We ran r²SCAN on cubic PtPdAgSb in F-43m (remark: without LO-TO splitting) and found that its highest phonon wavenumber at q = 0 (without LO–TO splitting) is 146 cm⁻¹.
We ran EAM (force field) on tetragonal PdNi8 in I4/mmm (remark: without LO-TO splitting) and found that its highest phonon wavenumber at q = 0 (without LO–TO splitting) is 278 cm⁻¹.